r²SCAN predicts that a substitutional zirconium impurity at the tantalum site (Zr<sub>Ta</sub>) in Co<sub>5</sub>Ta (Cmmm) (1-in-6 replacement) has a lattice constant a of 3.571 Å, a unit-cell parameter b of 11.02 Å, a unit-cell parameter c of 3.587 Å, an average nearest-neighbor distance at the 12-coordinate dopant site of 2.636 Å and a change in average atomic volume of 0.979 %. r²SCAN predicts that a neutral platinum vacancy defect (Vac<sub>Pt</sub>) (9-fold site) in Pt<sub>3</sub>CaP (Pm) (30-atom cell, chemical potentials of the pure elements) has a formation energy of 1.2 eV. HSE12s predicts that RhIr<sub>2</sub>Sc<sub>4</sub> (R-3m) has a calculated E<sub>g</sub> of 0.0 eV. AM05 gives Rh2P2SeS (P21) a calculated E<sub>g</sub> of 1.2 eV.